Calculated properties

- hexagonal lanthana [P$\bar{3}$m1, No. 164], N atom occupying an O lattice site ($\mathrm{N_{O}}$), charge +4, at a 4-fold site of O, C1 but nearly Cs symmetry, local vibrational mode: the 2nd highest of 3, an asymmetric O-N-O stretch: r2SCAN fraction of the mode's kinetic energy localized on the defect's N atom 0.62, squared amplitude of the normalised mass-weighted eigenvector on one O atom at a distance of 1.37 Å from the defect N 0.22, squared amplitude of the normalised mass-weighted eigenvector on one O atom at a distance of 1.36 Å from the defect N 0.14, angle of the mode eigenvector to the crystallographic c axis at the defect's nitrogen atom 82 deg
- reaction Ir(CO)2* → Ir(CO)* + CO* on Si-terminated IrSi(011) (axes b < a < c) precovered with 15.3 Si per nm², supercell area of 1.57 nm²: r²SCAN+rVV10//rev-vdW-DF2 (remark: the same calculation in rev-vdW-DF2 missed its lab check on clean surfaces' barriers; the surface itself rearranges; the layer rearranges into a lower form than its reference; an adsorbed state may be short-lived; the barrier may be too high, as the path starts above the reactants' lowest state; the layer is metastable) activation barrier relative to the adsorbed reactant 1.03 eV, transition-state energy relative to the separately adsorbed products 0.85 eV
- molybdenite (molybdenum disulphide) [P6$_{3}$/mmc, No. 194], Se–Se defect pair ($\mathrm{Se_{S}}$–$\mathrm{Se_{S}}$), 2H polytype, at the measured lattice, charge 0, atom: S with 3 Mo at 2.40 Å, 5.5 Å from the defect: r²SCAN ΔSCF (remark: such values missed their lab check, which had only other elements) ΔE$_{B}$(S 2p) relative to the perfect crystal -0.04 eV, initial-state contribution to the S 2p core-level shift relative to the perfect crystal -0.03 eV, core-hole screening component of the sulfur 2p XPS chemical shift vs. the defect-free crystal -0.01 eV
- gas-phase ligand exchange SnCl2 + SiH3N(CH3)2 → Sn(N(CH3)2)Cl + SiH3Cl: collision-limit rate theory on ωB97M-V//ωB97X-D3(BJ) (remark: not checked against measurements; no saddle was found, and the real rate may be far lower) common logarithm of an upper bound on the second-order rate coefficient in cm³ molecule⁻¹ s⁻¹ at 100 °C in the infinite-pressure limit -15.0, common logarithm of an upper bound on the second-order rate coefficient in cm³ molecule⁻¹ s⁻¹ at 200 °C in the infinite-pressure limit -14.0, common logarithm of an upper bound on the second-order rate coefficient in cm³ molecule⁻¹ s⁻¹ at 300 °C in the infinite-pressure limit -13.3, common logarithm of an upper bound on the second-order rate coefficient in cm³ molecule⁻¹ s⁻¹ at 400 °C in the infinite-pressure limit -12.8
- P21/c Hf$_{0.25}$Zr$_{0.75}$O$_{2}$ with 6.25% of the cations replaced by Al, charge-balanced by O vacancies at 1.56% site concentration, 0 GPa, Zr$_{23}$Hf$_{7}$Al$_{2}$O$_{63}$ quasirandom supercell, single configuration: PBEsol (remark: not checked against measurements) shortest axis of the pseudocubic unit cell 5.117 Å, intermediate pseudocubic lattice parameter 5.163 Å, max(a$_{pc}$, b$_{pc}$, c$_{pc}$) 5.289 Å
- alpha-quartz silica [P3$_{2}$21, No. 154], K–C defect pair ($\mathrm{K_{i}}$–$\mathrm{C_{O}}$), net magnetization 2 μB (q = +1), 1 μB (q = 0), metastable geometry for q = +1: r2SCAN (remark: such values missed their lab check) E(q = 0, R$_{eq}$ of q = +1) − E(q = 0, R$_{eq}$ of q = 0) 1.27 eV
- La_i in amorphous MgSiO$_{3}$, in charge state +3, E$_{F}$ = (E$_{VBM}$ + E$_{CBM}$)/2, averaged over the most favourable site per cell: r²SCAN+rVV10 on r²SCAN geometries (remark: not checked against measurements; a learned potential made the glass) solution energy relative to bulk La -4.88 eV, dissolution energy with respect to a free La atom -9.10 eV
- Si$_{3}$H$_{8}$ adsorbed on the Si-terminated (10$\bar{1}$2) face of NbSi$_{2}$ after preadsorption of 7.8 CH$_{3}$O species per nm², supercell area of 1.53 nm²: optB88-vdW//rev-vdW-DF2 (remark: the same calculation in rev-vdW-DF2 missed its lab check on clean surfaces; the surface itself rearranges; an adsorbed state may be short-lived; it may split as it lands) adsorption energy ΔE$_{ads}$ (exothermic negative) -0.52 eV